DFT results

formula & case & theory & remark & out-of-plane IR intensity per cell [km/mol] \\
\hline
Si(100)-p(2×2) (clean, buckled dimers) & band of the rock of CH3 bonded to N (the 3rd highest in wavenumber of 3 such; 2 modes per cell) at the reacting site after the step SiMe3(NMe2) → SiMe3* + NMe2*, cell covering 1.2 square nanometres & r²SCAN+rVV10 & not checked against measurements; this method's intensities are noisy on Si and Ge, and weak ones by twofold or more; the product may have lower forms & 1.0 \\
hydroxylated (101) face of α-cristobalite SiO$_2$ with 4.9 OH nm⁻² present as single silanols & band of the Si-O stretch of OH bonded to Si (mixed with the motion of the slab's own bonds; bend of OH bonded to Si; one mode per cell) at the reacting site before the step O-HfCl3* + H2S → O-HfCl2(SH)* + HCl (earlier: HfCl4 binds at O-H and loses Cl as HCl), cell covering 1.6 square nanometres & r²SCAN+rVV10 & not checked against measurements & 10 \\